Calculated properties

cubic AlInSc2 (Fm-3m) by SevenNet-0 (machine-learned potential) -> elastic stiffness c11 58.74 GPa, elastic stiffness c12 65.71 GPa, elastic stiffness c44 19.44 GPa
monoclinic Al2SSe2 (Cc), +2% biaxial strain in the (010) plane, other dimensions held by PBEsol -> total energy per atom referenced to zero strain 4.388 meV atom⁻¹, mean biaxial stress (tension positive) 1.421 GPa